{"compound": "MoS2", "system": "recoiling Mo atom, 2H polytype, bonded to 6 S, 150-atom cell at 0 K, at r2SCAN+rVV10's lattice, kicked about 3° off [10-10], 65° from pointing at a bonded neighbour, on a line that passes 1.4 Å from the Mo atom 2.8 Å ahead, one trajectory after a recoil of 51.4 eV", "method": "r²SCAN molecular dynamics", "number of surviving Mo vacancies": 1, "number of surviving S vacancies": 0.00, "number of displaced atoms remaining (interstitial, off-site or antisite)": 1, "number of atoms that replaced another atom of the same element": 0.00, "final PKA displacement [angstrom]": 4.2}